Calculated properties

FeSi-type PtGa / r2SCAN / bulk modulus B: 192 GPa
KF·4H2O (space group P21/c), neutral K vacancy, K-rich / r2SCAN+rVV10 / formation energy: 6.11 eV
(001) Ta3Au4 surface (space group P4/nmm) / RPBE / O adsorption energy (RPBE): 2.39 eV
CsCa8Ga9Ta2Si6TeO42 (space group P1) / r2SCANh / net spin moment: 0.00 μB per atom
orthorhombic germanium monosulfide (space group Pnma), H in an interstitial position (H_i) / r2SCAN+rVV10, against HSE06's band edges / H⁺ interstitial formation energy at the valence band edge: 0.56 eV
MgTi4S8 (space group F-43m) / r2SCAN (remark: the magnetic order is undecided) / maximum local moment m_max: 0.34 μB / saturation magnetization: 0.00 T / Fermi-level spin polarization magnitude: 0.00 % / energy advantage of parallel spin alignment over the best alternative arrangement: -2 meV per magnetic atom
Ta48CrSi15 (space group P1) / r2SCAN / density: 14.15 g/cc / E_compound − E_competing phases: 21 meV/atom / cohesive energy (E_coh): 7.55 eV/atom / total density of states (TDOS) at E_F: 0.59 per eV per atom
ScCoGe (space group P-62m) / r2SCAN / minimum site-exchange energy of two unlike atoms: 1.69 eV
K7Mo3O13 (space group P1) / r2SCAN+U / calculated band-gap energy: 2.00 eV
MgNiGa5 (space group P4/mmm) / r2SCAN / average volume per atom: 16.2 Å³/atom
La2NiO4 (space group P42/ncm), (100) surface / r2SCAN / surface energy per unit area: 1.09 J/m²
NiB (nickel monoboride) (space group P42/nmc) / r2SCAN / shear modulus G: 117 GPa / Young's modulus: 308 GPa
CuNi3Te8 (space group P-3m1) / r2SCAN+rVV10 / surface energy weighted by Wulff facet area fractions: 0.44 J/m² / dominant facet family's share of the equilibrium crystal shape (ECS) area: 32 % / Wulff shape flatness: 1.63 / Wulff shape elongation: 1 / equilibrium crystal shape (ECS) sphericity Ψ: 0.89 / formation energy of a 5 nm nanoparticle: -0.096 eV/atom
Fe2Co4Pt9Al (space group P4/mmm) / r2SCAN / density: 15.86 g/cc / E_compound − E_competing phases: 40 meV/atom / cohesive energy (E_coh): 5.51 eV/atom / total density of states (TDOS) at E_F: 0.41 per eV per atom
Y3C (space group Immm) / rev-vdW-DF2 / average volume per atom: 25.0 Å³/atom
RuOsS4 (space group P21/c) / rev-vdW-DF2 / average volume per atom: 15.0 Å³/atom
CuNi2(PO4)2 (space group P21/c) / r2SCAN+U+rVV10 / density: 4.41 g/cc / E_compound − E_competing phases: 1 meV/atom
Mn4(OH)9F7·H2O (space group P1) / r2SCAN+rVV10 / net spin moment: 0.00 μB per atom
CuIn2Ga2O7 (space group P63/mmc) / r2SCAN / bulk modulus B: 176 GPa
(100) Cs2K2Sr2Ti3Ta2O14F2 surface (space group Fmm2) / r2SCAN+rVV10 / surface energy per unit area: 0.18 J/m²
NdSc7Hf8N16 (space group R-3m) / r2SCAN / density: 9.28 g/cc / E_compound − E_competing phases: 33 meV/atom / total density of states (TDOS) at E_F: 0.23 per eV per atom
(1-10) MnGa3Nb12O35F surface (space group P1) / r2SCAN / surface energy per unit area: 0.71 J/m²
SrMo2O7 (space group P-1) / r2SCAN / density: 4.63 g/cc / E_compound − E_competing phases: 38 meV/atom / cohesive energy (E_coh): 5.75 eV/atom
Al5As3S3 (space group P3m1) / r2SCAN+rVV10 / shear modulus G: 18 GPa / Young's modulus: 49 GPa